First-principles data

strontium yttrium aluminum oxide (Sr₂YAlO₅) (space group Pbcm); DFT (r2SCAN); computed band gap: 4.63 eV
rock-salt vanadium monohydride (space group Fm3̄m); DFT (r2SCAN); volume: 7.5 Å³ per atom
Fe₂P₃O₁₀Cl (space group Pmn2₁); DFT (r2SCAN); mean voltage with Li down to 1.5 V: 2.73 V; capacity for Li down to 1.5 V: 569 mAh/g; change of volume with Li down to 1.5 V: 11 %; share of the capacity that fully reducing Fe could supply: 71 %
Cu-Bi compound CuBi₃ (space group R3̄m); r2SCAN+rVV10; volume: 27.0 Å³ per atom
Ba₂GeS₄ (001) surface (space group Pnma); DFT (r2SCAN); ionization potential: 4.75 eV
NbVMn4 (space group F-43m), (100) surface, no spin; DFT (PBEsol); surface energy: 3.44 J/m²
BaCuO2 (space group C2); r2SCAN+U+rVV10; energy of formation: -1.64 eV per atom
Ni-Pt compound Ni₂Pt₃ (space group P4₁32); DFT (r2SCAN); volume: 13.6 Å³ per atom
Mn2NiAu (space group I4/mmm), (100) surface; DFT (r2SCAN); work function: 4.71 eV
scandium niobium selenide (ScNbSe₄) (space group P1); r2SCAN+rVV10; computed band gap: 0.00 eV
MgTe₂I₆ (space group Fddd); r2SCAN+rVV10; net moment: 0.00 μB per atom
Cs₄AgCu(HF₂)F₇ (space group Pmmm); r2SCAN+U+rVV10; energy of formation: -2.36 eV per atom